- Si dangling bond (two Si and one O back bonds) near the interface of Hf$_{0.5}$Zr$_{0.5}$O$_{2}$ on Si(001) with a SiO$_{2}$ interlayer, interface 4 (lower Si(001) face in contact with SiO$_{2}$), 0.5 Å into the Si: HSE06 (remark: one site in one model; this method failed its lab check) U_eff = E(q+1) + E(q−1) − 2E(q) at q = 0 0.85 eV
- Ga vacancy near the interface of Al2O3 on GaN(0001), depth 3.4 Å in GaN, interface 1 = Ga-polar (0001) GaN meeting Al$_{2}$O$_{3}$, 4 N nearest neighbours: HISS (remark: one site in one model; the defect moves or rebonds away from this site; includes a wider rearrangement of the stack; not converged with the cell's size; the same calculation in HSE06 missed its lab check) U_eff = E(q+1) + E(q−1) − 2E(q) at q = +3 0.73 eV, U_eff = E(q+1) + E(q−1) − 2E(q) at q = +2 1.99 eV, U_eff = E(q+1) + E(q−1) − 2E(q) at q = +1 -2.21 eV
- O_i near the interfaces of the HfO$_{2}$/SiO$_{2}$/Si(110) stack, 0.7 Å into the amorphous SiO2 from interface 3, the second interface of SiO2 with HfO2, bonded to 1 Hf + 1 O at charge 0, bonded to 3 Hf at charge -2: HISS (remark: one site in one model; a lower state of another sort isn't counted; the defect moves or rebonds away from this site; its depth differs with its charge; the same calculation in HSE06 missed its lab check) U_eff = E(q+1) + E(q−1) − 2E(q) at q = -1 -0.33 eV
- O-site N dopant in low-density a-InGaZnO$_{4}$ (5.24 g/cc), on a threefold-coordinated O site with Ga (1.86, 1.88 Å) and Zn (2.04 Å) neighbors in the pristine host: DD-PBE0 (remark: a learned potential made the glass; not checked against measurements, and a related check on crystals missed; a single hole may be bound too weakly; one site in one model) effective correlation energy U 0.77 eV
- N on O's site in amorphous In-Zn oxide (In:Zn = 1:3), at an O site originally bonded to Zn at 1.98 Å, Zn at 2.03 Å, Zn at 2.04 Å, In at 2.06 Å: HISS (remark: a learned potential made the glass; not checked against measurements, and a related check on crystals missed; a single hole may be bound too weakly; one site in one model) effective correlation energy U -0.13 eV
- one N atom replacing one O atom in amorphous Ga-Zn oxide (Ga:Zn atomic ratio 1:5), O site, original bond lengths 1.80 Å (Ga), 1.89 Å (Zn), 1.98 Å (Zn): HSE06 (relaxed in HSE06) (remark: a learned potential made the glass; not checked against measurements, and a related check on crystals missed; one site in one model) effective correlation energy U 1.22 eV
- interstitial H atom near the interface of a SiO$_{2}$ layer on Si(110), 7.7 Å from interface 1 into the Si, q = +1: bonded to 2 Si, q = -1: bonded to 1 Si: HSE06 (remark: one site in one model; this method missed its lab check) U_eff = E(q+1) + E(q−1) − 2E(q) at q = 0 -0.35 eV
- interstitial O$_{2}$ molecule in a-InGaZnO of composition In:Ga:Zn = 5:1:3, at a site beside a void where it rests at charge 0 as a triplet O2 molecule, with O bonded to Zn at 2.47 Å, In at 2.64 Å, and O bonded to Zn at 2.40 Å: HISS (remark: a learned potential made the glass; not checked against measurements, and a related check on crystals missed; one site in one model; includes a lasting rearrangement of the glass) effective correlation energy U 0.68 eV
- interstitial O in amorphous In-Ga-Zn oxide (In:Ga:Zn = 3:2:1), at a site where it rests at charge 0 as a peroxide ion, with O bonded to In at 2.12 Å, In at 2.18 Å, and O bonded to In at 2.19 Å, In at 2.25 Å: DD-PBE0 (remark: a learned potential made the glass; not checked against measurements, and a related check on crystals missed; a single hole may be bound too weakly; one site in one model; includes a lasting rearrangement of the glass) effective correlation energy U -0.76 eV
- interstitial O in amorphous In-Ga-Zn oxide (In:Ga:Zn = 3:1:2), at a site where it rests at charge 0 as a peroxide ion, with O bonded to Ga at 1.95 Å, Zn at 2.38 Å, and O bonded to Zn at 1.98 Å, In at 2.40 Å, In at 2.50 Å: HSE06 (remark: a learned potential made the glass; not checked against measurements, and a related check on crystals missed; a single hole may be bound too weakly; one site in one model; includes a lasting rearrangement of the glass) effective correlation energy U -0.86 eV
- interstitial O$_{2}$ molecule in a-InGaZnO of composition In:Ga:Zn = 1:2:1, site bordering a void, geometry at charge 0: spin-triplet O$_{2}$, one O without metal bonds, the other with d(O–Zn) = 2.46 Å: DD-PBE0 (remark: a learned potential made the glass; not checked against measurements, and a related check on crystals missed; one site in one model) effective correlation energy U -0.06 eV
- interstitial O in amorphous In-Ga oxide (In:Ga = 1:1), at a site where it rests at charge 0 as a peroxide ion, with O bonded to Ga at 2.00 Å, In at 2.16 Å, and O bonded to In at 2.22 Å, In at 2.34 Å, In at 2.53 Å: r2SCAN (remark: a learned potential made the glass; not checked against measurements, and a related check on crystals missed; a single hole may be bound too weakly; one site in one model) effective correlation energy U -0.73 eV
- an O vacancy near the interface of amorphous HfO2 on amorphous In3GaZn2O8, 0.5 Å into the amorphous In3GaZn2O8 from interface 1, at a site bonded to 1 Ga + 1 Hf + 1 Zn: TASK (remark: one site in one model; a lower structure may be missing; the same calculation in HSE06 missed its lab check) U_eff = E(q+1) + E(q−1) − 2E(q) at q = +1 -1.33 eV
- one N atom replacing one O atom in amorphous In-Ga oxide (In:Ga atomic ratio 3:1), O site, original bond lengths 1.82 Å (Ga), 2.23 Å (In), 2.24 Å (In): r2SCAN (remark: a learned potential made the glass; not checked against measurements, and a related check on crystals missed; a single hole may be bound too weakly; one site in one model) effective correlation energy U 0.09 eV
- interstitial O$_{2}$ molecule in a-InZnO with In:Zn = 5:1, site next to a void, relaxing at q = 0 to triplet O$_{2}$ with no O–metal bonds: HSE06 (remark: a learned potential made the glass; not checked against measurements, and a related check on crystals missed; one site in one model) effective correlation energy U 0.11 eV
- V_O defect in the interface region of Al$_{2}$O$_{3}$ on Al$_{0.25}$Ga$_{0.75}$N(0001), 1.1 Å into amorphous Al$_{2}$O$_{3}$ from interface 2 (N face, (000$\bar{1}$), of Al$_{0.25}$Ga$_{0.75}$N), site bonded to 3 Al: HSE06 (remark: one site in one model; the defect moves or rebonds away from this site; not converged with the cell's size; this method missed its lab check) U_eff = E(q+1) + E(q−1) − 2E(q) at q = -1 0.34 eV
- a-InGaZnO (In:Ga:Zn = 2:3:1) with one O atom replaced by N, oxygen position formerly bound to two gallium atoms at 1.88 and 2.02 Å, zinc at 2.12 Å and indium at 2.22 Å: r2SCAN (remark: a learned potential made the glass; not checked against measurements, and a related check on crystals missed; a single hole may be bound too weakly; one site in one model) effective correlation energy U 0.16 eV
- self-trapped-hole peroxide center with net charge +2 in amorphous In-Zn mixed oxide ([In]:[Zn] = 1:5), on atoms up to a few Å from an O site at the VB top, whose original bonds to Zn measured 1.88, 2.01, 2.06 and 2.09 Å: r2SCAN (remark: a learned potential made the glass; not checked against measurements, and a related check on crystals missed; a single hole may be bound too weakly; one site in one model; the holes would rather be in the valence band) effective correlation energy U 0.03 eV
- interstitial H near the interface of amorphous SiO$_{2}$ on amorphous InGaZnO$_{4}$ (model 2), within amorphous SiO$_{2}$, 0.4 Å off interface 2, attached to 1 O in charge state q = +1, to 1 Zn in charge state q = -1: TASK (remark: one site in one model; the H stays a proton, with its electrons on the stack's own atoms; its depth differs with its charge; the same calculation in HSE06 missed its lab check) U_eff = E(q+1) + E(q−1) − 2E(q) at q = 0 -2.59 eV
- undercoordinated Si atom with three Si neighbours near the interface of an Al$_{2}$O$_{3}$/SiO$_{2}$ stack on Si(001), at a depth of 0.5 Å in Si, measured from interface 1 between its upper (001) face and SiO$_{2}$: HSE06 (remark: one site in one model; this method failed its lab check) U_eff = E(q+1) + E(q−1) − 2E(q) at q = 0 0.95 eV
- amorphous indium gallium zinc oxide (In:Ga:Zn = 1:3:2 in atomic ratio) with interstitial oxygen, site with a peroxide configuration at q = 0, O–Ga = 1.87 Å and O–Zn = 2.03 Å on one O, O–Zn = 2.13 Å and O–In = 2.20 Å on the other: HISS (remark: a learned potential made the glass; not checked against measurements, and a related check on crystals missed; a single hole may be bound too weakly; one site in one model; includes a lasting rearrangement of the glass) effective correlation energy U -0.86 eV
- V_Ge near the fully strained Si$_{0.75}$Ge$_{0.25}$/Si(001) heterointerface, 2.1 Å deep in Si$_{0.75}$Ge$_{0.25}$, measured from interface 1, 4-fold coordinated by Si: HSE06 (remark: one site in one model; a nearby site is lower; a lower state of another sort isn't counted; this method missed its lab check) U_eff = E(q+1) + E(q−1) − 2E(q) at q = +1 0.04 eV, U_eff = E(q+1) + E(q−1) − 2E(q) at q = 0 0.65 eV, U_eff = E(q+1) + E(q−1) − 2E(q) at q = -1 0.02 eV
- near-interface Si dangling bond backed by three N, Si$_{3}$N$_{4}$ on the polar faces of Al$_{0.25}$Ga$_{0.75}$N, depth 1.0 Å in a-Si$_{3}$N$_{4}$ from interface 2 with the N face (000$\bar{1}$) of Al$_{0.25}$Ga$_{0.75}$N: TASK (remark: one site in one model; the same calculation in HSE06 missed its lab check) U_eff = E(q+1) + E(q−1) − 2E(q) at q = 0 0.47 eV
- O_i defect in amorphous In-Ga oxide, cation ratio In:Ga = 1:5, at a site where it rests at charge 0 as a peroxide ion, with O bonded to Ga at 1.94 Å, Ga at 1.95 Å, and O bonded to Ga at 1.94 Å: HISS (remark: a learned potential made the glass; not checked against measurements, and a related check on crystals missed; a single hole may be bound too weakly; one site in one model; includes a lasting rearrangement of the glass) effective correlation energy U -1.11 eV